Calculated properties

Au<sub>2</sub>AgK<sub>2</sub>FrSb<sub>2</sub> [C2/m] by PET-MAD-S 1.6+D3(BJ) (machine-learned potential) => bulk modulus 23 GPa
Pd<sub>3</sub>PtGe<sub>4</sub> [Pm] by SevenNet-l3i5 (machine-learned potential) => bulk modulus 115 GPa
TaGaO<sub>4</sub> [Cmmm] by DFT-HSE06 => bulk modulus 215 GPa
PtSr<sub>2</sub>Ge [R3m] by DFT (LDA) => bulk modulus 34 GPa
In<sub>4</sub>AuCuSr<sub>2</sub> [Amm2] by MACE-MPA-0 (machine-learned potential) => bulk modulus 40 GPa
CuCaSr<sub>4</sub> [P4/mmm] by DFT-r2SCAN => bulk modulus 16 GPa
AlAg<sub>2</sub>Ti [Fm-3m], in the TiCu<sub>2</sub>Al lattice by SOGGA => bulk modulus 304 GPa
ordered RuSi<sub>0.5</sub>Ge<sub>0.5</sub> [P3m1] by PET-OMAD-S (machine-learned potential) => bulk modulus 235 GPa
NbU<sub>2</sub> [P6/mmm] by DFT-PBEsol => bulk modulus 163 GPa
ScTiGeN [P-3m1] by PET-MAD-S 1.6 (machine-learned potential) => bulk modulus 138 GPa
Ga<sub>6</sub>Al<sub>2</sub>Y [P6/mmm] by SevenNet-0 (machine-learned potential) => bulk modulus 61 GPa
CoMn<sub>3</sub>V<sub>2</sub>Ge<sub>2</sub> [R3m] by DFT-PBEsol => bulk modulus 253 GPa
CuInSbTe4 [Imma] by DFT-PBEsol => bulk modulus 53 GPa
Ca<sub>4</sub>SbSe<sub>2</sub>Cl [I4/mmm], in the Ca<sub>4</sub>AsSe<sub>2</sub>Cl lattice by DFT-HSE06 => bulk modulus 53 GPa
TaNbNi [P4/nmm] by DFT-PBEsol => bulk modulus 209 GPa
NiPdFe<sub>3</sub>Mn<sub>3</sub> [Cmcm] by MACE-MPA-0 (machine-learned potential) => bulk modulus 137 GPa
SnAlLiSc [Pmmm] by SevenNet-l3i5 (machine-learned potential) (remark: doubtful: it relaxed to a cell whose proportions differ from the given one's by over 8%) => bulk modulus 58 GPa
AlLu<sub>4</sub>SiNO<sub>8</sub> [P2<sub>1</sub>/c] by MACE-MPA-0 (machine-learned potential) => bulk modulus 149 GPa
Ti<sub>3</sub>MgN [Pm-3m] by DFT-PBEsol => bulk modulus 150 GPa
Mg<sub>2</sub>SiSe<sub>4</sub> [Fd-3m] by PET-OMat-S (machine-learned potential) => bulk modulus 59 GPa
L12 HfPt3 [Pm-3m] by rev-vdW-DF2 => bulk modulus 247 GPa
GaNiSe<sub>2</sub> [P-4m2] by PET-OMat-S (machine-learned potential) => bulk modulus 62 GPa
Al<sub>3</sub>ReTi<sub>2</sub>Sc<sub>2</sub> [I-4m2] by PET-OMat-S (machine-learned potential) => bulk modulus 113 GPa
ordered Hg<sub>0.2</sub>Mg<sub>0.8</sub>S<sub>0.4</sub>Te<sub>0.6</sub> [R3m] by PET-OMAD-S (machine-learned potential) => bulk modulus 42 GPa